Computed values

DFT-r2SCAN predicts that a neutral Ni vacancy in Ni2Si [Pnma] (rich limits set by the pure elements or spontaneous vacancies, ignoring other compounds) (remark: not checked against measurements) has a formation energy in the Ni-rich limit of 1.15 eV and a formation energy in the Si-rich limit of 0.36 eV.
PBEsol on r²SCAN geometries predicts that lithium on the silicon site (Li(Si)) in RuSi (ruthenium monosilicide) [Pm-3m, #221] (remark: not checked against measurements; may not be converged with the cell's size) has a Li impurity formation energy, referenced to bulk Li and bulk Si of -0.42 eV.
DFT-r2SCAN gives Cd on Ti's site in TiSi2 [Fddd] a Bader charge on Cd of 0.13 e, a μ(Cd) of 0 Bohr magnetons, a shortest Cd-Si interatomic distance of 2.69 angstrom and a shortest Cd-Ti interatomic distance of 3.20 angstrom.
harmonic transition-state theory on r²SCAN+rVV10//rev-vdW-DF2 gives the MoCl4 + SiCl3 → MoCl3 + SiCl4 reaction with all species adsorbed on Si-terminated Mo5Si3(110) (remark: the same calculation in rev-vdW-DF2 missed its lab check on barriers; close to its periodic image, so may depend on the cell's size; the barrier may be far too high, as the path may not begin at the reactant's lowest pose; the path's real top is probably higher; only an estimate, as no saddle converged) a lg(k_rev/s⁻¹) at 300 °C, site-normalised, unit coverages of -4.6.
ωB97M-V/SMD//B3LYP-D4 gives aqueous Al-As scission with HBr as the etching species (Al(OH)2(H2O)-AsH2 cluster for AlAs) (extra explicit H2O: 3, etchant: 1 mol/L, preassociated, pathway: direct, no adduct) (remark: this method missed its lab check; the change with temperature is unreliable; the metal has fewer neighbors than in many solids, so may react far more easily than its film; the metal may hold too few waters; ωB97M-V's barriers on metals are below measured ones) a Gibbs energy of activation at 80 °C taken as the largest increase from the reactants or any preceding minimum of 52.9 kJ/mol and a log10 of the Eyring rate constant per bond (s⁻¹) at 80 °C and 1 M preassociated etchant of 5.0.
r²SCAN+rVV10 gives the reaction GaCl3(g) → GaCl2* + Cl* (dissociative adsorption; GaCl2 goes to the P atom and Cl to the Ga atom) at two bonded surface atoms (bare Ga and bare P) on GaP(110) (clean surface) (simulation cell of area 1.25 nm²) an equilibrium length of the product's newly created Ga-P bond of 2.24 angstrom and an equilibrium length of the product's newly created Cl-Ga bond of 2.18 angstrom.
HSE06-D3(BJ)//r²SCAN+rVV10 gives the etch step (*O)SiF3 + HF(g) → *OH + SiF4(g) (HF breaking the last Si-O back bond; once the site has reacted with 2 HF) on α-cristobalite SiO2(101) with 4.9 NH2 per nm² (1.63 nm² cell) (remark: r2SCAN+rVV10 missed its lab check on barriers; the surface is metastable, as it has a lower form) an Ea (from the adsorbed state) of 1.29 eV, a relative TS energy (separated reactants = 0) of 0.58 eV and a reverse barrier height measured from the adsorbed product state of 0.78 eV.
LAK on r²SCAN geometries predicts that anatase TiO2 (I41/amd) with a 6.25% Sb fraction on the Ti sublattice (1.8×10²¹ cm⁻³) (periodically doped with neutral impurities, r2SCAN cell parameters from before doping, excluding SOC) (remark: the same calculation in HSE06 missed its lab check) has a calculated band gap change of the undoped host at the same electron concentration in a jellium background of 0.086 eV, an electron effective mass from the plasma frequency (undoped host in jellium, same n) of 1.14 m0 and a bare free-carrier plasmon energy of the impurity-free host with the same number of added electrons in jellium of 1.49 eV.
harmonic transition-state theory on r²SCAN+rVV10//rev-vdW-DF2 predicts that the Langmuir–Hinshelwood step Nb(CH3)3Cl2* + H* → Nb(CH3)2Cl2* + CH4* on H-precovered (9.8 H per nm²), Si-terminated NbSi2(10-12) (A = 1.53 nm²) (remark: the same calculation in rev-vdW-DF2 missed its lab check on clean surfaces' barriers; the layer rearranges into a higher form than its reference, and a lower one may exist; may be too fast, as any rise to the separated fragments isn't counted) has a log10 of the forward rate constant in s⁻¹ at 200 °C, per site at unit coverages of 8.5, a log10 of the forward rate constant in s⁻¹ at 300 °C, per site at unit coverages of 9.4 and a log10 of the forward rate constant in s⁻¹ at 400 °C, per site at unit coverages of 10.0.
B3LYP-D4/C-PCM predicts that the intermediate in the aqueous cleavage of the Ge-O bond of Ge(GeH3)(OH)2-OGeH3 (a cluster model of germanium's native oxide) by H3PO4 (3 further explicit waters, etchant at 1 mol/L, associative path; at this point: adduct) has an internuclear distance of the scissile Ge–O bond to the leaving group of 2.098 angstrom.
ωB97M-V/C-PCM//B3LYP-D4 gives Zr–O bond cleavage by F⁻ in the zirconium silicate cluster model ZrF3-OSi(OH)3 in aqueous solution (microsolvated by 3 extra waters, 1 mol/L etchant, metal binds the entering ligand first) (remark: this method missed its lab check; rough, as its top isn't a saddle; the metal has fewer neighbors than in many solids, so may react far more easily than its film; the metal may hold too few waters; ωB97M-V's barriers on metals are below measured ones; forms with a further bridge, which can be much lower, were left out) a Gibbs energy of activation at 25 °C taken as the largest increase from the reactants or any preceding minimum of 72.6 kJ/mol and a log10 of the reaction rate per bond in 1/s from the Eyring equation at 25 °C with 1 M etchant of 0.1.
r²SCAN ΔSCF on r²SCAN+rVV10 geometries gives a surface Ti atom (bonded to 5 O; 4.5 Å below the adsorbate-free surface's top heavy atom) beside reacted XeF2 (split into Xe (with no bond to the surface) and 2 × F (on Ti)) on bare anatase TiO2(101) (coverage 0.86 per nm²) (remark: its lab check passed, but had no case like this; its calibration, in a metal, may not carry over; other products may be lower; less sure for a transition metal in a compound) a Ti 2p3/2 core ionization energy (relative to the vacuum level of the surface with no adsorbate, calibrated using one experimental peak) of 463.23 eV.
HISS predicts that strontium on the hafnium site (Sr(Hf)) in ordered Hf0.5Zr0.5O2 [Pc, #7] (total spin moment of 0 μB in the 0 charge state and 1 μB in the -1 charge state) (remark: a lower electronic state was found; one charge is never the lowest (negative U); the host also self-traps holes; from an extrapolated curve; such barriers missed their lab check, and real ones can be far lower) has a Marcus barrier for valence-band hole capture by the -1 charge state of 0.25 eV.
PBEsol on HSE06 geometries predicts that Ir on Ge's site in rutile GeO2 [P42/mnm] (charge +1, spin 1, about D2h symmetry, nucleus: Ir with 6 O at 1.92 to 1.93 Å, part of the defect and with the most spin) (remark: transition-metal guests' couplings missed their lab check; the orbital term is left out, and may be large; the isotropic part lacks core polarization) has an anisotropic ¹⁹³Ir hyperfine constant b (A∥ = a + 2b) of 9.48 MHz.
DFT-r2SCAN gives the hydrogen interstitial paired with silicon on the aluminum site (H(i)–Si(Al)) in sapphire (aluminum(III) oxide) (net magnetization 1 μB (q = -1), 0 μB (q = -2), metastable geometry for q = -1) (remark: it has rearranged away from the named sites; such energies were too low in their lab check) a vertical photoionization energy for electron emission from charge state -2 of 3.51 eV and an Eem^vert (h⁺ capture, initial q = -2) of 3.64 eV.
optB88-vdW//rev-vdW-DF2 gives CH3CH(CH3)OH(ads) → CH3CH(CH3)O(ads) + H(ads) on Mo(110) at a Cl precoverage of 8.0 nm⁻² (A = 1.12 nm²) (remark: the same calculation in rev-vdW-DF2 missed its lab check on clean surfaces' barriers; the layer rearranges into a higher form than its reference, and a lower one may exist) a forward activation barrier from the adsorbed reactant of 0.80 eV.
DFT-HSE06 gives Zn on B's site in c-BN (charge +1, spin 1, about C3v symmetry, nucleus: B with 4 N at 1.56 to 1.57 Å, 2.8 Å from the atom with the most spin, mean of 3 alike) (remark: in a test radical the isotropic part was over 25% off the all-electron value) an isotropic ¹¹B hyperfine coupling constant of -2.00 MHz and an axial part b of the boron-11 hyperfine tensor (where A∥ = a + 2b) of 0.26 MHz.
DFT-r2SCAN gives an O atom (bonded to 1 In and 2 Zn; 3.08 Å from the defect) at an O vacancy holding two H (charge 0; as two H on metals; the missing O was bonded to 4 Zn; nearest metals Zn at 1.7 Å, Zn at 2.0 Å, Zn at 2.5 Å, Zn at 3.1 Å and Zn at 3.4 Å) in amorphous In-Zn-O with In:Zn = 1:3 (remark: not checked against measurements; a learned potential made the glass; includes a lasting rearrangement of the glass; with the core hole its sign may differ) an O 1s binding energy shift in the initial-state approximation, relative to the O mean in the pristine film of -0.36 eV and an O 1s binding energy shift without final-state effects, relative to the same atom in the absence of the defect of -0.11 eV.
RPBE//rev-vdW-DF2 gives RhCl(CO)2 adsorbed on Si-terminated MnP-type RhSi(011) (axes b < a < c) precovered with 3.8 N(CH3)2 per nm² (1.58 nm² cell) (remark: the same calculation in rev-vdW-DF2 missed its lab check on clean surfaces) an adsorption energy (negative values indicate binding) of -0.86 eV.
DFT-PBEsol gives PtAl2 (platinum dialuminide) [Fm-3m, #225] (fluorite structure, [100] tension at a constant hydrostatic pressure of 8 GPa, other stress components relaxed, stress and strain relative to the hydrostatic state) a true tensile stress at 1% strain of 0.97 GPa, a true tensile stress at 2.5% strain of 2.31 GPa, a true tensile stress at 5% strain of 4.39 GPa and a true tensile stress at 7.5% strain of 6.30 GPa.
DFT-r2SCAN gives the boron interstitial (B(i)) in AuAl2 (gold dialuminide) [Fm-3m, #225] (additional low-energy B_i geometry, neighbours Au ×1 and Al ×4, nearest pristine-lattice Au site at 1.40 Å) (remark: rough, from a coarse k-mesh) a trace of the relaxation volume tensor of 11.0 Å³.
r²SCAN+rVV10 gives tetragonal (P42/nmc) Hf0.5Zr0.5O2 with Ba on 3.12% of the cation sites and compensating vacancies on 1.56% of the O sites (clamped to the polar phase's (001) plane at -2% biaxial strain, in its own lowest orientation, one quasi-random Zr16Hf15BaO63 cell) (remark: the tetragonal cell is distorted, and is tetragonal only on average) an average bond length of Ba of 2.610 angstrom.
ωB97M-V/SMD//B3LYP-D4 predicts that the first transition state in the aqueous oxidation of the Si-Si bond of Si(OH)3-Si(GeH3)3 (a cluster model of SiGe) by peracetic acid (3 further explicit waters, etchant at 1 mol/L, multistep oxidation; at this point: Si-O forms and H transfer) has a WBI of the Si–Si bond to the leaving group of 0.85, a q_IAO(central Si) of 1.56 e, a leaving Si atom charge (IAO) of -0.14 e and a Si-O Wiberg bond order (forming bond) of 0.24.
PBEsol on HSE06 geometries predicts that cobalt on the tin site (Co(Sn)) in rutile tin(IV) oxide (charge -1, spin 2, about D2h symmetry, nucleus: O with 2 Sn at 2.03 to 2.04 Å and 1 Co at 2.04 Å, 2.04 Å from the atom with the most spin, mean of 4 alike) has a ¹⁷O hyperfine coupling (Axx + Ayy + Azz)/3 of -15.3 MHz, an electron–nuclear dipolar coupling constant T for ¹⁷O (A∥ = A_iso + 2T) of -2.57 MHz, a ¹⁷O quadrupolar coupling constant CQ of 5.09 MHz and a Voronoi atomic spin population ρ of 0.147 electrons.
rev-vdW-DF2 predicts that the Langmuir–Hinshelwood step Si2H6* + Cl* → SiH3SiH2* + HCl* on Cl-precovered (8.7 Cl per nm²), Si-terminated NiSi2(111) (A = 1.15 nm²) (remark: not checked against measurements; the surface itself rearranges; the layer rearranges into a higher form than its reference, and a lower one may exist) has a ΔE of reaction with adsorbates at infinite separation of 0.62 eV.
r²SCAN+rVV10 gives the ligand transfer F* + Hhfac → hfac* + HF, which hands hfac to a top Li atom (originally bonded to 5 F) on (100) facet of LiF (cell area 1.18 nm²) (remark: this method missed its lab check on barriers; a higher saddle may lie on the way; a lower path may exist; no saddle was found; the barrier may be largely the molecule's release from another site; the product has a lower form) a highest overall barrier between any state and a later state, with the desorption step counted of 1.93 eV.
DFT-PBEsol predicts that perovskite-type BaTiO3 co-doped on the Ti sublattice with 1 Sc and 1 Nb per 8 formula units (lowest-energy configuration found, zero stress, space group Cm, pseudocubic axes with a ≤ b ≤ c) (remark: the same calculation in r2SCAN+rVV10 missed its lab check; the cell is polar, so this may be a frozen ferroelectric's response) has an ω_soft (E ∥ a) of 112 cm^-1, a soft TO mode frequency for E ∥ b of 112 cm^-1, a c-axis soft-mode frequency of 150 cm^-1, a fraction of the a-axis ionic permittivity due to the soft mode of 0.13, a soft-mode dielectric strength normalised to the sum over all polar phonons (E ∥ b) of 0.13 and a ratio of the soft-mode dielectric strength to the ionic permittivity along c of 0.14.
TASK on r²SCAN geometries predicts that F-43m InAs containing 2.8×10²⁰ cm⁻³ of Hg_In defects (1.56% of In sites) (periodic doping, neutral charge state, lattice vectors held at pristine r2SCAN+rVV10 values, SOC off) (remark: not checked against measurements) has a root-mean-square matrix element for hole scattering by dopants, multiplied by the cell volume, at wavevector transfer 0.45 Å⁻¹ and 0.17 eV from the band edge of 71 eV Å³.
r²SCAN-D4//ωB97X-D3(BJ) predicts that the reactant complex of the gas-phase reaction MoO2(acac)2 + SiH(NH2)3 → MoH(O)2(acac) + Si(NH2)3(OC(CH3)(CHC(O)(CH3))) (singlet; second reactant: a molecular model of a hydride on nitride; surface modeled: silicon nitride; acac: acetylacetonate) (remark: not checked against measurements) has a relative enthalpy ΔH at 298 K (isolated reactants taken as zero) of -30.4 kJ/mol.
LAK on r²SCAN geometries gives an O atom (bonded to 1 In and 2 Ga; 3.95 Å from the defect) at interstitial H (charge -1; as H on metal; nearest metals In at 1.8 Å, Zn at 1.9 Å, Ga at 2.3 Å, In at 2.6 Å and In at 3.5 Å) in amorphous In-Ga-Zn oxide (In:Ga:Zn = 2:3:1) (remark: such values missed their lab check; a learned potential made the glass; usually not the lowest form at this charge; includes a lasting rearrangement of the glass) a NQCC C_Q for ¹⁷O of 3.19 MHz.
RPBE gives diffusion of the pair of substitutional Ta and a vacancy on Si sites along the (114)[1-10] symmetric tilt grain boundary in C11b MoSi2 (remark: not checked against measurements; may be too low, as the bulk's cell is small) an energy change on moving the defect from bulk MoSi2 to the boundary (negative if energetically favourable) of -3.69 eV.
r²SCAN on r²SCAN+rVV10 geometries gives a C atom (bonded to 2 H, C and Zn) of intact adsorbed ZnEt2 on bare monoclinic HfO2(001) (coverage 0.95 per nm²) (remark: the surface is metastable, as it has a lower form) a ground-state QTAIM charge of C of -0.36 e, a final-state partial charge on C from Bader analysis, including the charge of the core hole of -1.18 e and a core-hole-induced increase in the adsorbate's Bader electron count (overestimates CT) of 0.20.